Calculated properties

chromium molybdenum oxide (Cr₂Mo₃O₁₂) (Pbcn, no. 60), (100) face, slab: large by r2SCAN → H₂O adsorption energy with the functional used in this calculation -1.35 eV